[rev-vdW-DF2 with HSE06 band edges] MgZn3Se4 (P-43m), S on Se's site, an ordered alloy, with the pure elements as reservoirs (remark: not checked against measurements): formation energy with the Fermi level at midgap = -0.35 eV, stable charge state q at midgap EF = 0.00 e
[r2SCAN with HSE06 band edges] Zn4SeS3 (P-43m), Sb on S's site, an ordered alloy, with the pure elements as reservoirs (remark: not checked against measurements): formation energy with the Fermi level at midgap = 3.23 eV, stable charge state q at midgap EF = -1 e
[r2SCAN with HSE06 band edges] luzonite Ga3AlAs4 (P-43m), interstitial Ta, an ordered alloy, with the pure elements as reservoirs (remark: a lower state may be missing; not checked against measurements): formation energy with the Fermi level at midgap = 3.87 eV, stable charge state q at midgap EF = 2 e
[r2SCAN with HSE06 band edges] ferroelectric LiNbO3 (R3c), Br on O's site, with the pure elements as reservoirs (remark: not checked against measurements): formation energy with the Fermi level at midgap = 3.46 eV, stable charge state q at midgap EF = 1 e
[DFT-HSE06] rock-salt PbSe (Fm-3m), La-for-Pb substitution (La_Pb), Δμi = 0 for all elements, relative to the elemental phases (remark: a hybrid suits this metal reservoir poorly; not checked against measurements): formation energy with the Fermi level at midgap = -4.11 eV, stable charge state q at midgap EF = 1 e, formation energy at the VBM for charge state +1 = -4.47 eV
[r2SCAN with HSE06 band edges] orthorhombic PbZrO3, interstitial Cu (Cu_i), Δμi = 0 for all elements, relative to the elemental phases (remark: a lower state may be missing; not checked against measurements): formation energy with the Fermi level at midgap = 1.30 eV, stable charge state q at midgap EF = 1 e
[DFT-HSE06] ordered In0.125Al0.875N (Cm), Pd-for-In substitution (Pd_In), chemically ordered alloy, elemental reservoirs (Δμi = 0 for all species) (remark: a hybrid suits this metal reservoir poorly; not checked against measurements): formation energy with the Fermi level at midgap = 3.48 eV, stable charge state q at midgap EF = 0.00 e, formation energy at the VBM for charge state +2 = 2.21 eV, formation energy at the VBM for charge state +1 = 2.43 eV, formation energy at the VBM for charge state 0 = 3.48 eV, formation energy at the VBM for charge state -1 = 6.02 eV
[DFT-HSE06] ordered Ga0.75Al0.25P (P-43m), Mn-for-Al substitution (Mn_Al), chemically ordered alloy, elemental reservoirs (Δμi = 0 for all species) (remark: a hybrid suits this metal reservoir poorly; not checked against measurements): formation energy with the Fermi level at midgap = 0.49 eV, stable charge state q at midgap EF = -1 e, formation energy at the VBM for charge state +1 = 1.14 eV, formation energy at the VBM for charge state 0 = 1.20 eV, formation energy at the VBM for charge state -1 = 1.63 eV
[rev-vdW-DF2 with HSE06 band edges] CuAu-ordered Ga0.5Al0.5As (P-4m2), Nb-for-Al substitution (Nb_Al), chemically ordered alloy, elemental reservoirs (Δμi = 0 for all species) (remark: not checked against measurements): formation energy with the Fermi level at midgap = 2.50 eV, stable charge state q at midgap EF = 0.00 e
[DFT-HSE06] Al7BN8 (Cm), Pd on Al's site, an ordered alloy, on the 4b site with 4 N neighbours at a mean 1.90 Å, with the pure elements as reservoirs (remark: a hybrid suits this metal reservoir poorly; not checked against measurements): formation energy with the Fermi level at midgap = 6.37 eV, stable charge state q at midgap EF = -1 e, formation energy at the VBM for charge state +3 = 3.37 eV, formation energy at the VBM for charge state +2 = 4.06 eV, formation energy at the VBM for charge state 0 = 6.63 eV, formation energy at the VBM for charge state -1 = 8.89 eV
[r2SCAN with HSE06 band edges] ordered Ga0.875Al0.125As (F-43m), La-for-Al substitution (La_Al), chemically ordered alloy, elemental reservoirs (Δμi = 0 for all species) (remark: not converged with the cell's size; not checked against measurements): formation energy with the Fermi level at midgap = 0.57 eV, stable charge state q at midgap EF = 0.00 e
[DFT-HSE06] zircon (ZrSiO4), P-for-O substitution (P_O), Δμi = 0 for all elements, relative to the elemental phases (remark: not checked against measurements): formation energy with the Fermi level at midgap = 8.31 eV, stable charge state q at midgap EF = 1 e, formation energy at the VBM for charge state +5 = -5.98 eV, formation energy at the VBM for charge state +3 = -0.65 eV, formation energy at the VBM for charge state +1 = 5.08 eV, formation energy at the VBM for charge state 0 = 8.59 eV
[r2SCAN with HSE06 band edges] ordered In0.5Al0.5P (P-4m2), Pt-for-Al substitution (Pt_Al), Δμi = 0 for all elements, relative to the elemental phases (remark: not checked against measurements): formation energy with the Fermi level at midgap = 2.03 eV, stable charge state q at midgap EF = -1 e
[r2SCAN with HSE06 band edges] hawleyite (CdS), interstitial Au (Au_i), Δμi = 0 for all elements, relative to the elemental phases (remark: a lower state may be missing; not checked against measurements): formation energy with the Fermi level at midgap = 1.03 eV, stable charge state q at midgap EF = 1 e
[r2SCAN+rVV10 with HSE06 band edges] ordered Ga0.5Al0.5Sb (P-4m2), Ge-for-Al substitution (Ge_Al), chemically ordered alloy, elemental reservoirs (Δμi = 0 for all species) (remark: not checked against measurements): formation energy with the Fermi level at midgap = 0.96 eV, stable charge state q at midgap EF = 1 e
[DFT-HSE06] alpha-SnO (P4/nmm), Nb on Sn's site, with the pure elements as reservoirs (remark: an unsure finite-size correction; a hybrid suits this metal reservoir poorly; not checked against measurements): formation energy with the Fermi level at midgap = -0.26 eV
[DFT-HSE06] ferroelectric LiTaO3, Sc-for-Li substitution (Sc_Li), Δμi = 0 for all elements, relative to the elemental phases (remark: a hybrid suits this metal reservoir poorly; not checked against measurements): formation energy with the Fermi level at midgap = -4.56 eV, stable charge state q at midgap EF = 2 e, formation energy at the VBM for charge state +2 = -9.99 eV
[r2SCAN+rVV10 with HSE06 band edges] alpha-MoTe2, Er-for-Mo substitution (Er_Mo), Δμi = 0 for all elements, relative to the elemental phases (remark: the guest's 4f shell is frozen; not checked against measurements): formation energy with the Fermi level at midgap = -0.84 eV, stable charge state q at midgap EF = -1 e
[r2SCAN with HSE06 band edges] rhombohedral LaAlO3 (R-3c), interstitial Pd (Pd_i), Δμi = 0 for all elements, relative to the elemental phases (remark: a lower state may be missing; not checked against measurements): formation energy with the Fermi level at midgap = 6.71 eV, stable charge state q at midgap EF = 2 e
[rev-vdW-DF2 with HSE06 band edges] AlSb, Au-for-Al substitution (Au_Al), Δμi = 0 for all elements, relative to the elemental phases (remark: not checked against measurements): formation energy with the Fermi level at midgap = 1.46 eV, stable charge state q at midgap EF = -1 e
[rev-vdW-DF2 with HSE06 band edges] α-TeO2 (P41212), Pt on Te's site, with the pure elements as reservoirs (remark: not checked against measurements): formation energy with the Fermi level at midgap = 2.86 eV, stable charge state q at midgap EF = -2 e
[r2SCAN with HSE06 band edges] ordered AlSb0.125As0.875 (F-43m), Ni-for-Al substitution (Ni_Al), site 16e of an ordered alloy, neighbours 3×As and 1×Sb, ⟨d⟩ = 2.49 Å, all Δμ = 0 (elemental references) (remark: not checked against measurements): formation energy with the Fermi level at midgap = 2.00 eV, stable charge state q at midgap EF = -1 e
[rev-vdW-DF2 with HSE06 band edges] GaP, Cd-for-Ga substitution (Cd_Ga), Δμi = 0 for all elements, relative to the elemental phases (remark: not checked against measurements): formation energy with the Fermi level at midgap = 1.02 eV, stable charge state q at midgap EF = -1 e
[rev-vdW-DF2 with HSE06 band edges] BiSbTe3 (P2/m), Er-for-Sb substitution (Er_Sb), chemically ordered alloy, elemental reservoirs (Δμi = 0 for all species) (remark: an unsure finite-size correction; the guest's 4f shell is frozen; not checked against measurements): formation energy with the Fermi level at midgap = -2.89 eV, stable charge state q at midgap EF = 0.00 e